formula & symmetry & system & theory & remark & result \\
\hline
GaCu₂Ti & F4̄3m, no. 216 & - & WC & - & density of states within about 0.2 eV of the Fermi energy 0.514 states/eV per atom; mean magnitude of the group velocity on the Fermi surface 3.795 10⁵ m/s \\
AlB2-type MgB₂ & P6/mmm, no. 191 & sheared by +3% between the [11̄00] and [112̄0] axes & SCAN+rVV10 & - & density of states within about 0.2 eV of the Fermi energy 0.216 states/eV per atom; mean magnitude of the group velocity on the Fermi surface 8.731 10⁵ m/s; strain-induced change in total energy 5.204 meV per atom; shear stress τ 5.667 GPa \\
ZrGa2Ge & I4/mmm & - & MS-PBEl & - & density of states within about 0.2 eV of the Fermi energy 0.516 states/eV per atom; mean magnitude of the group velocity on the Fermi surface 5.196 10⁵ m/s \\
BiIn & P4/nmm, no. 129 & - & PBEsol+D3(BJ) & doubtful: it relaxed to a cell whose proportions differ from the given one's by over 8% & density of states within about 0.2 eV of the Fermi energy 0.291 states/eV per atom; mean magnitude of the group velocity on the Fermi surface 6.785 10⁵ m/s \\
AlTi₂N MAX phase & - & under uniaxial strain of -2% in the [11̄00] direction & DFT (PBEsol) & - & density of states within about 0.2 eV of the Fermi energy 0.457 states/eV per atom; strain-induced change in total energy 4.955 meV per atom; stress along the uniaxial loading direction (positive for tension) -6.158 GPa \\
Hf₂N & P3̄m1, no. 164 & - & DFT (PBEsol) & - & density of states within about 0.2 eV of the Fermi energy 0.811 states/eV per atom; mean magnitude of the group velocity on the Fermi surface 3.067 10⁵ m/s; isotropically averaged Drude plasma energy 4.217 eV; ħω_p,ab 4.027 eV; Drude plasma energy ħω_p along the c axis 4.574 eV; direction-averaged resistivity scaling figure of merit (ρ_0λ) 10.28 10⁻¹⁶ Ω m² \\
InRh₃Mg₃ & R3̄m, no. 166 & - & HISS & - & density of states within about 0.2 eV of the Fermi energy 0.202 states/eV per atom \\
CrB₂ & R3̄m, no. 166 & - & DFT (PBEsol) & - & density of states within about 0.2 eV of the Fermi energy 0.405 states/eV per atom \\
RuCoSrGe₂ & I4̄m2, no. 119 & - & HSE06 hybrid DFT & - & density of states within about 0.2 eV of the Fermi energy 0.307 states/eV per atom; Voigt–Reuss–Hill shear modulus 62.61 GPa; Hill-averaged Young's modulus 148.9 GPa; elastic constant C11 211.3 GPa; elastic constant C12 46.34 GPa; elastic constant C13 40.71 GPa \\
AlIn₂NAs₂ & P3m1, no. 156 & - & DFT-LDA & - & density of states within about 0.2 eV of the Fermi energy 0.107 states/eV per atom \\
WTaS₃Te & P3m1, no. 156 & under uniaxial strain of +1% in the [11̄00] direction & r2SCAN meta-GGA & - & density of states within about 0.2 eV of the Fermi energy 0.426 states/eV per atom \\
InMg₂Rh₃ & P4/mmm, no. 123 & - & r2SCAN meta-GGA & - & density of states within about 0.2 eV of the Fermi energy 0.395 states/eV per atom; isotropically averaged Drude plasma energy 5.939 eV; ħω_p,ab 6.155 eV; Drude plasma energy ħω_p along the c axis 5.484 eV; direction-averaged resistivity scaling figure of merit (ρ_0λ) 10.46 10⁻¹⁶ Ω m²; in-plane ρλ product 9.616 10⁻¹⁶ Ω m² \\
AgAu₅ & P6̄2m, no. 189 & - & HSEsol & - & density of states within about 0.2 eV of the Fermi energy 0.242 states/eV per atom \\
Sn₂Ir & I4/mcm, no. 140 & - & DFT (PBEsol) & - & density of states within about 0.2 eV of the Fermi energy 0.351 states/eV per atom; energy per atom referenced to the Fm3̄m structure 45.16 meV per atom \\
GdFe2Si2 & I4/mmm & - & LDA+U & - & density of states within about 0.2 eV of the Fermi energy 0.855 states/eV per atom; DOS spin polarization near E_F 3.29 %; largest atomic spin magnetic moment 6.920 μB \\
Nb₂HfS₆ & P3̄1m, no. 162 & - & vdW-DF-cx & - & density of states within about 0.2 eV of the Fermi energy 0.498 states/eV per atom \\
Pt₃Ti & I4/mmm, no. 139 & - & HSE06 hybrid DFT & - & density of states within about 0.2 eV of the Fermi energy 0.371 states/eV per atom; mean magnitude of the group velocity on the Fermi surface 5.213 10⁵ m/s \\
In₂AuTi & P4/mmm, no. 123 & - & optB88-vdW & - & density of states within about 0.2 eV of the Fermi energy 0.578 states/eV per atom; mean magnitude of the group velocity on the Fermi surface 4.130 10⁵ m/s \\
Al₄PdNiRu₄ & Amm2, no. 38 & under uniaxial strain of -1.5% in the [001] direction & HSE06 hybrid DFT & - & density of states within about 0.2 eV of the Fermi energy 0.687 states/eV per atom; strain-induced change in total energy 1.992 meV per atom; stress along the uniaxial loading direction (positive for tension) -3.113 GPa \\
AuPt₅ & P4/mmm, no. 123 & +2.4% (001) biaxial strain & r2SCAN+SOC & - & density of states within about 0.2 eV of the Fermi energy 1.205 states/eV per atom; average in-plane stress (σ_xx + σ_yy)/2 (tensile > 0) 3.346 GPa \\
NiLu & Pm3̄m, no. 221 & - & r2SCAN meta-GGA & - & density of states within about 0.2 eV of the Fermi energy 0.586 states/eV per atom; mean magnitude of the group velocity on the Fermi surface 7.121 10⁵ m/s; isotropically averaged Drude plasma energy 6.635 eV; direction-averaged resistivity scaling figure of merit (ρ_0λ) 7.782 10⁻¹⁶ Ω m² \\
SnCd₂Mg & P4/mmm, no. 123 & - & LAK & - & density of states within about 0.2 eV of the Fermi energy 0.396 states/eV per atom \\
VPbO2 & R-3m & +3% uniaxial strain along [1-100], other dimensions held & HSE06 hybrid DFT & - & density of states within about 0.2 eV of the Fermi energy 0.102 states/eV per atom; DOS spin polarization near E_F 23.29 %; largest atomic spin magnetic moment 1.700 μB; stress along the uniaxial loading direction (positive for tension) 2.508 GPa \\
Cu₃NiZr₄ & P4/mmm, no. 123 & - & WC+SOC & - & density of states within about 0.2 eV of the Fermi energy 1.240 states/eV per atom \\
Ga₄CuAu & P4/mmm, no. 123 & - & DFT (PBEsol) & - & density of states within about 0.2 eV of the Fermi energy 0.297 states/eV per atom; isotropically averaged Drude plasma energy 7.268 eV; ħω_p,ab 7.522 eV; Drude plasma energy ħω_p along the c axis 6.731 eV; direction-averaged resistivity scaling figure of merit (ρ_0λ) 10.72 10⁻¹⁶ Ω m²; in-plane ρλ product 10.20 10⁻¹⁶ Ω m² \\
In₂B₂N₃As & Pmm2, no. 25 & - & DFT (PBEsol) & - & density of states within about 0.2 eV of the Fermi energy 0.256 states/eV per atom \\
ordered LaTa₀.₅Nb₁.₅Ir₂ & C222, no. 21 & - & BLYP & - & density of states within about 0.2 eV of the Fermi energy 0.652 states/eV per atom \\
NbTi & I4/mmm, no. 139 & - & WC & - & density of states within about 0.2 eV of the Fermi energy 1.833 states/eV per atom \\
Ta3Pt4Cu & Pmmm & - & r2SCAN meta-GGA & - & density of states within about 0.2 eV of the Fermi energy 0.547 states/eV per atom \\
ZnCuY₂P₂O₂ & P4̄m2, no. 115 & same cell size and shape as Y₂CuZnAs₂O₂ & DFT (PBEsol) & - & density of states within about 0.2 eV of the Fermi energy 0.208 states/eV per atom \\
C49 ZrSi₂ & - & P = 12 GPa & r2SCAN meta-GGA & - & density of states within about 0.2 eV of the Fermi energy 0.178 states/eV per atom \\
SnVTi₂ & Ama2, no. 40 & - & r2SCAN meta-GGA & - & density of states within about 0.2 eV of the Fermi energy 1.486 states/eV per atom \\